DFT results

* an extra He atom in amorphous Ti35Al15N50, in one cell, at the most stable site, with nearby atoms N 2.35, N 2.42, Al 2.46, Ti 2.48, N 2.50, N 2.50, N 2.56, N 2.59, Ti 2.59, Al 2.61, N 2.64, Ti 2.67, Ti 3.02, Ti 3.08 Å away: DFT (r2SCAN) (remark: a learned potential made the glass) lowest of the three normal-mode frequencies of helium in a rigid host 375 cm⁻¹, median of the three helium vibration frequencies in the frozen-host approximation 421 cm⁻¹, He vib. freq. (highest of 3, fixed host) 526 cm⁻¹